DFT results

- MoSSe on GaGeTe: r²SCAN+rVV10 with HSE06 band edges CBO (MoSSe relative to GaGeTe) 0.120 eV
- MoxW1−xTe2 (x = 0.75)/PtSTe heterobilayer: r²SCAN+rVV10 with HSE06 band edges CBO (Mo0.75W0.25Te2 relative to PtSTe) 0.018 eV
- WSe2/SnS heterobilayer: r²SCAN+rVV10 with HSE06 band edges CBO (WSe2 relative to SnS) -0.529 eV
- ZrNCl/In2Se3-oct heterobilayer: r²SCAN+rVV10 with HSE06 band edges CBO (ZrNCl relative to In2Se3-oct) 0.874 eV
- GaSe/ZrNBr heterobilayer: r²SCAN+rVV10 with HSE06 band edges CBO (GaSe relative to ZrNBr) 1.078 eV
- GaSe/SnSe2 heterobilayer: r²SCAN+rVV10 with HSE06 band edges CBO (GaSe relative to SnSe2) 1.671 eV
- ZrSe2 on PtTe2: r²SCAN+rVV10 with HSE06 band edges (remark: unreliable, as it has next to no gap) CBO (ZrSe2 relative to PtTe2) -0.739 eV
- GaTe/SnS2 heterobilayer: r²SCAN+rVV10 with HSE06 band edges CBO (GaTe relative to SnS2) 1.361 eV